Calculated properties

1. tetragonal SnO$_2$ (P42/mnm) with 4.17% of the Sn atoms replaced by Sb (1.1×10²¹ cm⁻³), periodic array of neutral dopants, at the undoped r2SCAN lattice, site symmetry mmm: r²SCAN (remark: not checked against measurements) mean bond distance between the antimony atom and its first neighbours 2.008 Å, minimum nearest-neighbour distance of Sb 2.005 Å, maximum nearest-neighbor (NN) distance d$_{max}$ of Sb 2.010 Å, Sb off-center displacement 0.00 Å, mean NN distance d$_{NN}$ of the replaced atom (undoped host) 2.064 Å